Computed values

Calculations on ScCr2AlO6 (space group R3) (+1.6% uniaxial strain along [0001]) with LDA+U yield a largest on-site spin moment of 2.592 Bohr magnetons, a strain energy of 1.894 meV atom⁻¹ and a longitudinal stress in uniaxial tension (+) or compression (−) of 4.019 GPa.
Calculations on TaMo3Se8 (space group P-6m2) (-0.8% biaxial strain in the (0001) plane) with DFT-LDA yield a D(E) averaged from about 0.4 eV below to about 0.4 eV above EF of 0.208 states/eV per atom.
Calculations on Sc2Ni2Zn (space group Immm) (-2.25% (010) biaxial strain) with DFT (r2SCAN) yield a lattice parameter a of 3.987 Å, a cell parameter along the b axis of 5.254 Å, a lattice constant c of 7.305 Å, a crystal density of 5.918 g/cm^3, an average nearest-neighbour interatomic distance of 2.475 Å and a shortest center-to-vertex distance in the Zn coordination polyhedron of 2.463 Å.
With HSE06+D3(BJ), we obtain for Nb2MoWS6Se2 (space group P1) (-2% (001) biaxial strain) (remark: doubtful) a calculated band gap of 0.23 eV.
With DFT (PBEsol), we obtain for IrRh2Fe3Co2 (space group Fmmm) a crystal density of 11.82 g/cm^3, an average nearest-neighbour interatomic distance of 2.557 Å, a lattice parameter a of 7.158 Å, a cell parameter along the b axis of 7.304 Å, a lattice constant c of 7.348 Å and a ⟨d⟩ from the Fe site to its 12 NNs of 2.570 Å.
Calculations on C3H6N8 (space group P-1) with DFT-LDA (remark: doubtful) yield a me* of 4.41 m₀.
With DFT (r2SCAN), we obtain for CuHg2GaTe4 (space group I-42m) a cell volume per atom of 31.2 Å3/atom.
With MACE-MPA-0 (machine-learned potential), we obtain for MoRu2Co (space group Cmcm) (remark: without LO-TO splitting) a top zone-centre optical mode of 209 cm⁻¹.
Calculations on LaSeCl (space group Pmmn) with r²SCAN+D3(BJ) yield a direction-averaged hole mass mh (harmonic mean) of 0.697 m₀.
Calculations on NdGaO3 (space group Pnma) with DFT (PBEsol) yield a calculated band gap of 0.36 eV. Experimentally, it has a band gap of 3.8 eV (single crystal).
Calculations on AgIn5 (space group Cmmm) with PET-OMat-S (machine-learned potential) (remark: doubtful: it relaxed to a cell whose proportions differ from the given one's by over 8%) yield a ΔEf of 0.02 eV/atom.
Calculations on InNbO4 (space group Cc) with BEEF-vdW (remark: doubtful: it includes the strain energy of another functional's geometry) yield a ΔE vs. P2/c order of 53.62 meV atom⁻¹.